Calculated properties

Compound & Symmetry & System & lab value & Theory & Remark & Result \\
\hline
chalcopyrite MgSiP2 & - & substitutional Y on the Mg site (YMg), 1 out of 10 & - & mBJ & doubtful & total spin magnetic moment of the cell 0.333 μ_B; maximum local spin moment 0.104 μ_B \\
Rh6B2Sn3Bi2 & P-62m & Pd substituting for Rh, 1 in 12 & - & r²SCAN & - & a-axis length 6.709 Å; c-axis length 5.657 Å; average distance from the impurity site to the 2 nearest atoms 2.246 Å; per-atom volume change ΔV/V0 0.704 % \\
Fe3Ga2 & R-3m, #166 & - & - & PBEsol+SOC & - & average DOS within approximately ±0.2 eV of the Fermi level 0.625 states/eV per atom; maximum local spin moment 2.222 μ_B; max. abs. orbital moment on a single atom 0.052 μ_B \\
Ti4IrAu & P4/mmm, #123 & (101) slab, 11.6 Å thick & - & PET-MAD-S 1.6 (machine-learned potential) & - & surface energy 2.29 J m-2 \\
ZrTiPt2Si2 & P-4m2, #115 & neutral Si-site vacancy (VSi) (site 2 of 2), vs. pure elements, 48 atoms/cell & - & HSE & - & formation energy 4.47 eV \\
Pt2Fe2NiSi2 & Cm, #8 & - & - & GGA-PBEsol & - & total magnetic moment per atom 0.64 μB per atom \\
BaAgSn & P4/nmm & neutral Ba vacancy, 24-atom cell & - & TPSS & - & average DOS within approximately ±0.4 eV of the Fermi level 0.692 states/eV per atom \\
Sr2CaNi9 & R3m, #160 & - & - & SevenNet-l3i5 (machine-learned potential) & - & polycrystalline transverse sound velocity 2.498 km s⁻¹; Debye temperature from elastic wave velocities 335.4 K \\
AgBiSF2 & Cmcm, #63 & (100) slab, 7.6 Å thick & - & r²SCAN & - & calculated lowest direct bandgap 3.048 eV \\
CsInBr2 & C2/c, #15 & - & - & GGA-PBEsol & - & minimum distance between any two atoms 2.962 Å \\
Zn2PN3 & Cmc21, #36 & substitutional Sb on the N site (SbN) (next to 1 P), 1 out of 18 & - & r²SCAN & - & substitutional energy 6.00 eV \\
TiTa6Nb2 & P-3m1, #164 & - & - & GGA-PBEsol & - & average DOS within approximately ±0.4 eV of the Fermi level 1.376 states/eV per atom \\
NbMo3N4 & P3m1, #156 & substitutional C on the N site (CN) (site 4 of 8), doped with 4.17% carbon & - & HSE & - & average DOS within approximately ±0.4 eV of the Fermi level 0.276 states/eV per atom \\
EuHBr & P4/nmm, #129 & (100) slab, 8.1 Å thick & - & GGA-PBEsol & - & ionization potential (IP) 2.52 eV \\
Ba4FeBi3O12 & Im-3m, #229 & - & - & r²SCAN & doubtful & average DOS within approximately ±0.4 eV of the Fermi level 0.106 states/eV per atom; spin polarization ratio near the Fermi energy -24.69 % \\
Rb4IrO4 & I4/m, #87 & neutral O-site vacancy (VO), 36-site supercell & - & HSE & not the ground state & calculated HOMO-LUMO gap 0.412 eV; total spin magnetic moment of the cell 8 μ_B; maximum local spin moment 1.435 μ_B \\
MgAl2Se2Te2 & C2, #5 & - & - & LDA & - & formation energy per atom -0.74 eV atom⁻¹ \\
Hf2Pt3Ni3 & Pmmm, #47 & - & - & BEEF-vdW & doubtful: the average over energy may be far from the value at the Fermi level itself, and can even change the other way & average DOS within approximately ±0.4 eV of the Fermi level 0.283 states/eV per atom \\
AlSb & F-43m & Ge substituting for Al, 1 in 27 & - & r²SCAN & doubtful & substitutional energy 1.39 eV \\
NpAl2 & Fd-3m & neutral N interstitial, 24-atom cell & - & GGA-PBEsol & - & average DOS within approximately ±0.4 eV of the Fermi level 1.622 states/eV per atom; spin polarization ratio near the Fermi energy 38.03 % \\
Au2SiO3 & Cc, #9 & - & - & SCAN & doubtful: it includes the strain energy of another functional's geometry & formation energy per atom -1.30 eV atom⁻¹ \\
ScNi2Al2 & P4/nmm, #129 & (100) slab, 5.7 Å thick & - & vdW-DF-cx & - & calculated energy gap 0.00 eV \\
1T-TiS2 & P-3m1, #164 & - & optical gap 0.7 eV (C6, 298 K, Ti1+xS2, x near 0) & r2SCAN+D3(BJ) & doubtful: the gap is so narrow that the bands may be crossed or inverted & calculated energy gap 0.14 eV \\
CaPdO3 & P6322, #182 & neutral native Ca interstitial (Ca(i)), 30-site supercell & - & DD-r2SCANH & - & calculated largest energy gap near the Fermi level 1.350 eV; calculated HOMO-LUMO gap 0.000 eV; total spin magnetic moment of the cell 2 μ_B; maximum local spin moment 0.441 μ_B \\